Q: What does RPBE on r2SCAN geometries give for Ga in solid solution in cubic cobalt disilicide (CoSi$_2$) [Fm$\bar{3}$m] (rich limits from the elemental reference phases or the onset of spontaneous vacancy formation, neglecting secondary compound phases) (remark: not checked against measurements; a lower, disordered structure isn't counted; this route is in doubt)?
A: The activation energy for interstitial diffusion at equilibrium under Co-rich conditions, referenced to the most stable site is 4.27 eV and the activation energy for interstitial diffusion at equilibrium under Si-rich conditions, referenced to the most stable site is 3.65 eV.

Task: estimate the optB88-vdW on rev-vdW-DF2 geometries result for an ordered monolayer of the carboxylic acid C13H26O2 (R-COOH → RCOO* + ½ H2, R = dodecyl) on bare Ir(111) (4.49 molecules per nm², 2 per cell) (remark: not checked against measurements; noisy by about 0.05 eV).
Answer: Φ$_{bare}$ 5.77 eV